Computed values

compound	symmetry	case	functional	remark	result
monoclinic HfO2	P21/c	C on O's site next to interstitial H, on the O site with 4 Hf neighbours at a mean 2.20 Å, net spin 1 μB at charge 0 and 0 μB at charge -1, in a metastable form at charge 0	r2SCAN + one-dimensional multiphonon theory with HSE06 coupling	one charge is never the lowest (negative U); such values missed their lab check badly, and real capture can be far faster	direct multiphonon electron capture cross-section at 300 K, charge state 0 2.1e-21 cm²
InGaZnO4 with an amorphous structure	-	O atom (bonded to 1 In and 3 Zn; to 2 In and 2 Zn without the defect; 2.50 Å from the defect) at an O vacancy holding two H (charge 0; as two H on metals; the missing O was bonded to 1 In and 2 Ga; nearest metals Ga at 2.0 Å, Ga at 2.0 Å, In at 2.4 Å, Zn at 2.9 Å and Zn at 3.0 Å)	r2SCAN	such values missed their lab check; a learned potential made the glass	¹⁷O quadrupolar coupling constant C_Q 2.65 MHz; η (EFG) 0.39
Si2W	I4/mmm	Ni impurity, chemical potentials bounded by the elemental phases or spontaneous vacancy formation, competing compounds not considered	optB86b-vdW on r2SCAN geometries	not checked against measurements; may not be converged with the cell's size; this route is in doubt	equilibrium interstitial diffusion activation energy Q in the W-rich limit, measured from its lowest-energy site 4.84 eV; equilibrium interstitial diffusion activation energy Q in the Si-rich limit, measured from its lowest-energy site 4.65 eV
cubic AsB	F-43m	Cl at the As position	HSE06	-	emission linewidth at 300 K for electron capture by the +1 charge state 0.20 eV